Calculated properties

* monoclinic SrInF₅ [C2/c, No. 15]: r2SCAN hole effective mass at 7 degrees from the direction perpendicular to the bc plane 5.7 m_e, b-axis hole effective mass 14 m_e, hole effective mass at 7 degrees from the crystallographic c direction 47 m_e
* tetragonal Ra₃Fe₂O₆ [I4/mmm, No. 139]: r²SCAN+U in-plane (ab) hole effective mass 1.1 m_e